Compound	Space group	Functional	Result
monoclinic ordered K0.5Na0.5GaTe2	C2/c	HSE06	theoretical band gap 2.09 eV
delafossite AgInO2	R-3m	a thermal average over PBEsol's bands (fitted to HSE06's)	electrons' conductivity mass on HSE06's bands 0.339 mₑ